Calculations on a C–Pt defect pair (C_{Si}–Pt_{Si}) in diamond cubic Si (charge 0, C3v symmetry, local vibrational mode: the highest of 2, 2-fold degenerate) with PBEsol at r2SCAN's lattice yield a harmonic wavenumber (64-site cell, one k-point) of 681 cm-1.
Calculations on the gas-phase dissociation TaEtCl2⁻ → TaEtCl + Cl⁻ with ωB97M-V//ωB97X-D3(BJ) (remark: not checked against measurements; a ground state's spin is unsure) yield a dissociation energy at 0 K of 2.20 eV.
With B2GP-PLYP-D3(BJ)//ωB97X-D3(BJ), we obtain for gaseous InCpCl2 (name: dichloro(cyclopentadienyl)indium) (remark: not checked against measurements) a vertical ionization energy of 9.15 eV, an adiabatic ionization energy (the cation is rearranged) of 8.47 eV, a vertical electron affinity of 0.57 eV, an adiabatic electron affinity (the anion is rearranged) of 1.96 eV and an anion vertical detachment energy (the anion is rearranged) of 3.27 eV.
Calculations on OsSi (Pm-3m, cubic) (r2SCAN structure) with PBEsol + Boltzmann transport with a constant mean free path (remark: not checked against measurements) yield a transverse orbital magnetoresistance Δρ/ρ (averaged over three axes, with field times mean free path at 100 T nm) of 2.5 %, a transverse orbital magnetoresistance Δρ/ρ (averaged over three axes, with field times mean free path at 1000 T nm) of 53 %, a longitudinal orbital magnetoresistance Δρ/ρ (averaged over three axes, with field times mean free path at 100 T nm) of 1.4 % and a longitudinal orbital magnetoresistance Δρ/ρ (averaged over three axes, with field times mean free path at 1000 T nm) of 20 %.
With HSE06-D3(BJ)//r2SCAN+rVV10, we obtain for the etch step (*O)SiF3 + HF(g) + NH3(g) → *OH + NH3(g) + SiF4(g) (HF breaking the last Si-O back bond, with NH3 as the proton's relay; once the site has reacted with 1 HF) on a-SiO2 with F at an areal density of 4.1 × 10¹⁴ cm⁻² (at the Si that starts bonded to F at 1.56, F at 1.57, F at 1.57 and O at 1.61 Å, whose 1.61 Å bond breaks, 1.45 nm² cell) (remark: r2SCAN+rVV10 missed its lab check on barriers; a barrierless path may exist; a higher saddle may lie on the way; one patch of a glass that a learned potential made; one site of one small amorphous model; the saddle covers only a later part of the step; the surface is metastable, as it has a lower form) a transition-state energy (relative to the separated reactants) of -1.09 eV.
With self-consistent HSE06 on r2SCAN+rVV10 geometries, we obtain for (0001)-oriented wurtzite GaN between short-circuited nitrogen-terminated NbN(111) electrodes (8 cation planes thick, rock-salt NbN strained to fit the film, abrupt single-domain model) (remark: not checked against measurements; a hybrid is unreliable in the metal) an out-of-plane electric field in the film (negative if it opposes the polarization) of -2.4 MV/cm.
Calculations on the gas-phase dissociation Fe(NO)2 → Fe(NO) + NO with B2GP-PLYP-D3(BJ)//ωB97X-D3(BJ) (remark: not checked against measurements; a ground state's spin is unsure) yield a bond dissociation energy at 0 K of 2.15 eV.
With DFT-LDA, we obtain for Ba-doped SrTiO3 perovskite (3 Ba replacing Sr per 4 f.u.) (lowest arrangement found, (001) film at -3% biaxial strain, space group P4mm, pseudocubic axes a ≤ b) (remark: not checked against measurements; for one orientation of the dopants; omits the quantum motion that keeps real SrTiO3 non-polar; includes local shifts around the defects) a mean polar displacement of Ti along a of 0.000 Å, a mean polar displacement of Ti along b of 0.000 Å and a mean polar displacement of Ti along c of 0.201 Å.
With optB88-vdW//r2SCAN+rVV10, we obtain for the reaction O-H* + HfCl4 → O-HfCl3* + HCl at a full inhibitor layer of acetylacetone (enol) (bound by Hacac + OH* → C5H7O2* + H2O; 3.0 per nm²) on hydroxylated ZrO2(-111) in the monoclinic phase, with 4.5 bridging OH/nm² (1.33 nm² cell) (remark: not checked against measurements; from a constrained structure, not a true saddle) a transition-state energy (relative to the separated reactants) of 0.26 eV, an activation barrier (from the adsorbed state) of 0.76 eV and a shift of the transition-state energy by the inhibitor (inhibited less uninhibited surface, each at its best site) of 2.37 eV.
Calculations on Al on Sn's site in rutile SnO2 (P42/mnm) with HSE06 hybrid DFT (remark: not checked against measurements) yield a lowest stable charge of -1 e.
With ωB97X-D3(BJ), we obtain for gaseous Hf(OC6H5)Cp2Cl a dipole moment of 3.82 D.
With r2SCAN meta-GGA, we obtain for Co at the (11-24)[1-100] symmetric tilt grain boundary in hcp Ru (substituting for Ru, 3.1 solute atoms per nm²) (remark: the functionals differ on the solute's moment) a magnetic moment of the Co solute of 1.64 μB.
Calculations on an O atom (bonded to 4 In at 2.20 to 2.51 Å) in amorphous 3:1:1 indium-gallium-zinc oxide (defect-free, quenched sample 2) with HSE06 on r2SCAN geometries (remark: such values missed their lab check; a learned potential made the glass) yield a quadrupole coupling C_Q of ¹⁷O of 1.34 MHz.
With r2SCAN+rVV10, we obtain for Mg-Hf co-doped wurtzite GaN with 8.33% Mg and 8.33% Hf on the cation sites (stress-free, one quasi-random Ga40Mg4Hf4N48 cell, single domain) a clamped-ion piezoelectric constant e33 of -0.83 C/m², an internal-strain part of the piezoelectric constant e33 of 2.08 C/m² and a clamped-ion elastic constant C33 of 423 GPa.
Calculations on gaseous Si(iPr)Cl3⁻ (doublet, anion of: trichloro(isopropyl)silane) with ωB97X-D3(BJ) yield a lowest Hirshfeld spin population on one Cl atom of 0.05 and a highest Hirshfeld spin population on one Cl atom of 0.18.
Calculations on Ca-Si co-doped wurtzite AlN with 8.33% Ca and 8.33% Si on the cation sites ((0001) film at -3% biaxial strain, one quasi-random Al40Ca4Si4N48 cell) with DFT-LDA (remark: not checked against measurements) yield a static permittivity perpendicular to c (at fixed strain) of 8.35 and a static permittivity along c (at fixed strain) of 10.00.
Calculations on the product complex of the gas-phase protolysis RhCl(PF3)2 + HI → RhI(PF3)2 + HCl (singlet) with r2SCAN-D4//ωB97X-D3(BJ) (remark: not checked against measurements) yield an enthalpy at 298 K relative to the separated reactants of -100.8 kJ/mol.
Calculations on the N_O defect in a-In-Ga-Zn-O with a cation ratio of In:Ga:Zn = 3:1:2 (at an O site originally bonded to Ga at 1.85 Å, Zn at 2.02 Å, Zn at 2.05 Å, In at 2.11 Å, Fermi level at the conduction band minimum, against ½N2 and ½O2) with HSE06 (relaxed in HSE06) (remark: a learned potential made the glass; not checked against measurements, and a related check on crystals missed; one site in one model; includes a lasting rearrangement of the glass) yield a formation energy (charge +1) of 5.05 eV.
With harmonic transition-state theory on r2SCAN+rVV10//rev-vdW-DF2, we obtain for Hf(NH)Br2(ads) → HfNBr2(ads) + H(ads) on HfN(100) with mixed Hf/N termination (remark: the same calculation in rev-vdW-DF2 missed its lab check on barriers; the program warned about an electronic state; the barrier may be too low, as DFT didn't follow the whole path) a log10 of the forward rate constant in s⁻¹ (200 °C) of 4.1, a log10 of the forward rate constant in s⁻¹ (300 °C) of 5.5, a log10 of the forward rate constant in s⁻¹ (400 °C) of 6.6 and a log10 of the backward rate constant in s⁻¹ (300 °C, per site at unit coverages) of 3.6.
With GGA-PBEsol, we obtain for anatase TiO2 with 1 Be_Ti + 1 Be_i per 16 f.u. (lowest arrangement found, stress-free) (remark: the same calculation in r2SCAN+rVV10 missed its lab check; the rutile cell is partly reconstructed; the rutile cell can't hold a distortion that may lower it; these methods wrongly put other TiO2 phases below rutile) an energy relative to the rutile phase of 22.1 meV per formula unit.
Calculations on the reaction SiCl2F* → SiCl2* + F* on Si-terminated hexagonal MoSi2(10-11) with harmonic transition-state theory on rev-vdW-DF2 (remark: this method missed its lab check on barriers) yield a log10 of the forward rate constant in s⁻¹ (200 °C) of 11.9, a log10 of the forward rate constant in s⁻¹ (300 °C) of 12.0, a log10 of the forward rate constant in s⁻¹ (400 °C) of 12.1 and a log10 of the backward rate constant in s⁻¹ (300 °C, per site at unit coverages) of 9.9.
Calculations on the gas-phase reaction NH3 + Si(OH)(OSiH3)3 → H2O + Si(NH2)(OSiH3)3 (second reactant: a molecular model of a lone silanol; surface modeled: silica) with transition-state theory with Eckart tunneling on ωB97M-V//ωB97X-D3(BJ) (remark: not checked against measurements) yield a log10 of the rate constant in cm³ molecule⁻¹ s⁻¹ (100 °C, high-pressure limit) of -33.8, a log10 of the rate constant in cm³ molecule⁻¹ s⁻¹ (200 °C, high-pressure limit) of -29.8, a log10 of the rate constant in cm³ molecule⁻¹ s⁻¹ (300 °C, high-pressure limit) of -27.2 and a log10 of the rate constant in cm³ molecule⁻¹ s⁻¹ (400 °C, high-pressure limit) of -25.3.
Calculations on the gas-phase dissociative electron attachment e⁻ + SnCl4(PH3) → SnCl4⁻ + PH3 with PBE0-D3(BJ)//ωB97X-D3(BJ) (remark: not checked against measurements) yield a thermochemical threshold energy at 0 K of -2.34 eV.
With scalar-relativistic r2SCAN, we obtain for an isolated pair of neutral Cs and Pb atoms (lowest electronic state found, head-on collision, by centre-of-mass energy) (remark: not checked against measurements; lacks spin-orbit coupling, which matters here) a distance of closest approach (at 1 eV) of 2.532 Å, a distance of closest approach (at 3 eV) of 2.316 Å, a distance of closest approach (at 10 eV) of 2.002 Å, a distance of closest approach (at 30 eV) of 1.686 Å and a distance of closest approach (at 100 eV) of 1.343 Å.